TiRh₆Al₅ (space group No. 65), neutral Al monovacancy (site 3 of 3), supercell of 36 atoms by HSE => DOS near E_F (about ±0.4 eV) 0.206 states/eV per atom
CaHOAt (space group C2/m), (010) surface, 10.4 Å film by PET-MAD-S 1.6 (machine-learned potential) => E_surf 0.37 J m-2
La₂Rh₃Zn (space group No. 166), neutral Zn on the Rh site, 24-atom cell, chemical potentials of the pure elements by optPBE-vdW => formation enthalpy 0.71 eV
Ca₃Pd₂As₄ (space group No. 12) by MACE-MPA-0 (machine-learned potential) (remark: without LO-TO splitting) => highest phonon wavenumber at q = 0 (without LO–TO splitting) 207 cm^-1
Fe₆AlGaB (space group No. 174) by MS-B86bl => magnetic moment per atom 1.50 μB per atom
Zr5Sn3P (space group P63/mcm), Bi substituting for P, 1 in 4 by r²SCAN => substitution energy E_sub 3.46 eV
B₅P₂AsSb₂ (space group No. 1) by GGA-PBEsol => electron effective mass m* 0.29 m_e
YCu₃P₂ (space group No. 2), neutral Y monovacancy, supercell of 24 atoms by GGA-PBEsol => DOS near E_F (about ±0.4 eV) 0.233 states/eV per atom